NaGaP (C2/m) was studied in derived from r²SCAN and from AFQMC on cohesion (with the RPA's size correction), where its cohesive energy by AFQMC per volume equals 0.1404 eV/Å³.
Within derived from r²SCAN and from AFQMC on cohesion (with the RPA's size correction), K2NiF4-type distrontium titanate is found to have a cohesive energy by AFQMC per volume of 0.4408 eV/Å³.
NaCaP (F-43m) was studied in derived from r²SCAN and from AFQMC on cohesion (with the RPA's size correction), where its cohesive energy by AFQMC per volume equals 0.12 eV/Å³.
4H-SiC (P63mc) was studied in derived from r²SCAN and from AFQMC on cohesion (with the RPA's size correction), where its cohesive energy by AFQMC per volume equals 0.6266 eV/Å³.